Compound  Space group  Theory  Result
rhombohedral Na3PtGa3O8  R-3m, #166  r²SCAN  mean Bader basin volume (Na) 7.9 Å³; mean Bader basin volume (Pt) 12.6 Å³; mean Bader basin volume (Ga) 7.3 Å³; mean Bader basin volume (O) 13.5 Å³
tetragonal RhPd2Cu5  I4/mmm, #139  r²SCAN  mean Bader basin volume (Rh) 15.4 Å³; mean Bader basin volume (Pd) 15.6 Å³; mean Bader basin volume (Cu) 11.0 Å³
La2Pt4B  P21/m  r²SCAN  mean Bader basin volume (La) 20.7 Å³; mean Bader basin volume (Pt) 23.4 Å³; mean Bader basin volume (B) 7.0 Å³
triclinic C17H13IN2O2Pd  P-1, #2  r2SCAN+rVV10  mean Bader basin volume (N) 12.3 Å³; mean Bader basin volume (H) 5.9 Å³; mean Bader basin volume (Pd) 19.1 Å³; mean Bader basin volume (C) 10.4 Å³; mean Bader basin volume (O) 17.3 Å³; mean Bader basin volume (I) 48.8 Å³
triclinic C14H18N2O  P-1, #2  r2SCAN+rVV10  mean Bader basin volume (C) 9.1 Å³; mean Bader basin volume (H) 6.6 Å³; mean Bader basin volume (O) 17.2 Å³; mean Bader basin volume (N) 12.6 Å³
orthorhombic Ti4PdN2  Cmcm, #63  r²SCAN  mean Bader basin volume (Ti) 10.0 Å³; mean Bader basin volume (Pd) 23.3 Å³; mean Bader basin volume (N) 12.0 Å³
orthorhombic Sc2B3C2  Cmmm, #65  r²SCAN  mean Bader basin volume (Sc) 9.9 Å³; mean Bader basin volume (B) 6.8 Å³; mean Bader basin volume (C) 16.2 Å³
monoclinic RbPbYTe3  P2_1/m, #11  r2SCAN+rVV10  mean Bader basin volume (Rb) 30.3 Å³; mean Bader basin volume (Pb) 30.2 Å³; mean Bader basin volume (Y) 16.5 Å³; mean Bader basin volume (Te) 49.9 Å³
Y2NiRhGa4  Amm2  r²SCAN  mean Bader basin volume (Y) 15.4 Å³; mean Bader basin volume (Ni) 16.5 Å³; mean Bader basin volume (Rh) 21.4 Å³; mean Bader basin volume (Ga) 18.2 Å³
La2CrO2Se2  P-1  r²SCAN  mean Bader basin volume (La) 20.1 Å³; mean Bader basin volume (Cr) 11.8 Å³; mean Bader basin volume (O) 12.9 Å³; mean Bader basin volume (Se) 31.7 Å³
orthorhombic SrIn  Pmma, #51  r²SCAN  mean Bader basin volume (Sr) 22.0 Å³; mean Bader basin volume (In) 44.1 Å³
BaNi2AsP  I4mm  r²SCAN  mean Bader basin volume (Ba) 25.6 Å³; mean Bader basin volume (Ni) 12.8 Å³; mean Bader basin volume (As) 23.4 Å³; mean Bader basin volume (P) 21.3 Å³